With DFT-r2SCAN, we obtain for titanium on the indium site in In2S3 [R-3c, No. 167] (substituted fraction x = 1/16) an a-axis lattice constant of 6.584 Å, a c of 17.67 Å and a relative change in volume per atom of -0.861 %.

Calculations on phosphorus on the iron site in rhombohedral BiFeO3 [R3c, No. 161] (substituted fraction x = 1/6) with DFT-HSE06 (remark: doubtful) yield a calculated largest gap near EF of 2.049 eV.

With DFT-r2SCAN, we obtain for a (001) film of Au3Ga2Al (film thickness ca. 10 Å, Miller indices {001} in the underlying tetragonal lattice, Pt substitution at the outermost Au positions) a density of electronic states g(E) within roughly 0.2 eV on either side of the Fermi level of 0.313 states/eV per atom.

With DFT-HSE06, we obtain for lithium on the calcium site in Ca2RuZn3 [R-3m, No. 166] (substituted fraction x = 1/8) a ΔE_sub of 0.01 eV.

With SOGGA, we obtain for the (101) surface of MgZr4Rh5 [P4/mmm] (12.7 Å film) a vacuum work function of 3.52 eV.

Calculations on an YSc2Ni3(110) slab [P4/mmm, No. 123] (4.5 Å thick) with DFT-HSE06 yield a calculated VBM–CBM gap of 0.00 eV.

Calculations on a neutral vacant carbon site (next to 3 Mo and 1 W) in W2MoSiC4 [P3m1, No. 156] (32-site supercell, all Δμ = 0 relative to the elemental phases) with DFT-PBEsol yield a defect formation enthalpy ΔHf of 0.17 eV.

Calculations on Re substituting for Co in L12 TiCo3 [Pm-3m] (16.7% Re) with r2SCAN+SOC yield a density of electronic states g(E) within roughly 0.4 eV on either side of the Fermi level of 0.956 states/eV per atom, a net spin magnetisation per cell of 5.467 Bohr magnetons, a largest single-site spin moment (m_max) of 1.640 Bohr magnetons and a largest single-atom μ_orb (magnitude) of 0.067 Bohr magnetons.